Calculated properties

PBE0 run on cubic Y2O3 (Ia-3, no. 206), missing yttrium atom complexed with a zirconium-on-yttrium substitution (remark: the host may rearrange around Zr_Y–v_Y(+1)) finished: binding energy of the complex (positive if bound) for Zr(Y)^{+} + V(Y)^{0} → (Zr(Y)–V(Y))^{+} = 0.35 eV
r2SCAN run on LaPdSnGe (Cmcm), (001) surface, ending in LaPdSnGe over LaPdSnGe finished: displacement of surface lanthanum atoms away from the middle of the slab = -0.15 Å, displacement of surface palladium atoms away from the middle of the slab = -0.17 Å, displacement of surface tin atoms away from the middle of the slab = 0.21 Å, displacement of surface germanium atoms away from the middle of the slab = 0.03 Å
r2SCAN+rVV10 with HSE06 band edges run on K3NbSe4 (Pnma, no. 62), tungsten-on-niobium substitution, in the growth that favours it most finished: formation energy with the Fermi level at midgap = -0.31 eV
r2SCAN run on TbCu4Al8(110) surface (I4/mmm, no. 139), half a layer of TbCu2 termination above 2 Al finished: displacement of surface copper atoms away from the middle of the slab = -0.32 Å, displacement of surface terbium atoms away from the middle of the slab = -0.17 Å
HSE06 run on Ca2Ge7O16 (P-4b2, no. 117), antisite germanium on the calcium sublattice (remark: further charges may be stable) finished: charge-state transition level (2+/0) referenced to the VBM = 2.12 eV, charge-state transition level (2+/0) under the CBM = 2.98 eV
r2SCAN+rVV10 with HSE06 band edges run on CdAlAsSe (R3m, no. 160), antisite aluminum on the cadmium sublattice, in the growth that favours it most finished: defect formation energy of the +1 charge state for E_F at the valence band edge = -1.10 eV, defect formation energy of the 0 charge state for E_F at the valence band edge = 0.89 eV
r2SCAN run on TaNiP8 (P-31c), (0001) surface, ending in half a plane of Ni over P finished: half the trace of the surface stress tensor (tensile positive) = 1.0 N/m
r2SCAN run on Ca2Ge0.75Si0.25O4 (Pnma, no. 62), chemically disordered alloy finished: E_mix = 1.2 meV atom⁻¹, regular solution parameter Ω = 0.045 eV per shared site, D_calc = 3.42 g/cc, excess volume relative to Vegard's law = 0.0 %
r2SCAN run on Mg3PdO2(BO3)2(100) surface (C2/m, no. 12), O termination above Mg, O and B finished: half the trace of the surface stress tensor (tensile positive) = 2.0 N/m
r2SCAN with HSE06 band edges run on Cs3IO5 (Cmcm, no. 63), strontium-on-cesium substitution, site 8e at 0.27 0 0, in equilibrium with the phases into which the crystal would decompose finished: formation energy with the Fermi level at midgap = 0.77 eV
r2SCAN+rVV10 with HSE06 band edges run on CdInPSe (R3m, no. 160), antisite cadmium on the indium sublattice finished: charge-state transition level (0/−) referenced to the VBM = 0.05 eV, charge-state transition level (0/−) under the CBM = 1.31 eV
r2SCAN run on SrPdIn2(001) surface (Cmcm, no. 63), half a layer of In termination above In finished: workfunction = 4.00 eV
r2SCAN with HSE06 band edges run on CaZn3O4 (Cm, no. 8), missing zinc atom, site 2a at 0.24 0 0.89 (remark: further charges may be stable) finished: zero-phonon line (ZPL) for electron capture at q = -1 = 1.36 eV, reorganization energy for electron capture by the q = -1 defect = 0.62 eV, mean phonon energy ħω for electron capture at q = -1 = 51 meV, lower bound on the HR factor for electron capture at charge -1 = 12.2, classical barrier height E_b for radiationless electron capture at defect charge -1 = 0.22 eV, luminescence peak if a centre of charge -1 captures an electron radiatively = 0.73 eV
r2SCAN with HSE06 band edges run on Tl3BS3 (P21/m), Tl on S's site, site 2e at 0.33 0.25 0.57, in the growth that favours it most (remark: further charges may be stable) finished: defect formation energy of the +3 charge state for E_F at the valence band edge = -0.96 eV, defect formation energy of the +2 charge state for E_F at the valence band edge = 0.21 eV, defect formation energy of the +1 charge state for E_F at the valence band edge = 1.09 eV, defect formation energy of the 0 charge state for E_F at the valence band edge = 2.73 eV, defect formation energy of the -1 charge state for E_F at the valence band edge = 4.15 eV, defect formation energy of the -2 charge state for E_F at the valence band edge = 6.16 eV
r2SCAN with HSE06 band edges run on Ag2Ti4O9 (C2/m, no. 12), hydrogen interstitial finished: number of unpaired spins in charge state +1 = 0.00, number of unpaired spins in charge state 0 = 1, number of unpaired spins in charge state -1 = 0.00
r2SCAN+rVV10 run on MgZnSe2(11-20) surface (R3m, no. 160), MgZnSe2 termination above MgZnSe2 finished: displacement of surface magnesium atoms away from the middle of the slab = -0.30 Å, displacement of surface zinc atoms away from the middle of the slab = -0.55 Å